* Rh$_{2}$MnGa (space group Fm$\bar{3}$m): r²SCAN density 10.03 g/cm³, energy above competing phases -35 meV/atom, states at Fermi level 0.32 per eV per atom
* As$_{2}$Se$_{3}$ (space group R$\bar{3}$m), temperature: 600, doping: 20: r²SCAN two-signed Seebeck coefficient at 600 K 0 μV/K, ratio of the best axis's power factor to that of a mix of grains, with electrons 1.14
* ThIrSn (space group P$\bar{6}$2m): r²SCAN volume 22.7 Å³ per atom
* wurtzite MgSe (space group P63mc): r²SCAN largest coupling k² of a plate's longitudinal thickness vibration 4.0 %, largest longitudinal piezoelectric strain coefficient 10.0 pC/N, largest longitudinal piezoelectric stress coefficient e 0.44 C/m², largest longitudinal piezoelectric voltage coefficient g 145.7 mV m/N, hydrostatic piezoelectric coefficient 0.7 pC/N, largest piezoelectric shear coefficient of any cut 13.3 pC/N
* CsGaS$_{2}$-mC16 (space group C2/c): r2SCAN+rVV10 density 3.67 g/cm³, energy above competing phases 26 meV/atom, cohesive energy 3.75 eV/atom
* CsNa$_{2}$BN$_{2}$ (space group I4/mmm): r²SCAN electronic permittivity 3.46, lowest optical vibration at Γ 95 cm⁻¹, highest vibration at Γ, with the longitudinal shift 1726 cm⁻¹, mean frequency of the polar vibrations 138 cm⁻¹
* AgHgGaSe$_{3}$ (space group C222$_{1}$): r2SCAN+D4 density 6.67 g/cm³
* ScNb3S5 (space group P3m1): r²SCAN least plasma energy over polarisations 0.43 eV, share of sunlight that a flat surface absorbs 48 %, transmittance of daylight through a film 200 nm thick 0.0 %, reflectance at 633 nm 46 %, plasmonic quality −ε1/ε2 at 633 nm 0.00, contrast of the reflectance between polarisations at 633 nm 6 points